LDA predicts that orthorhombic ordered W$_{0.25}$Mo$_{0.75}$N in Imm2 has a longest Mo–neighbour distance in the first coordination sphere of 2.182 angstrom.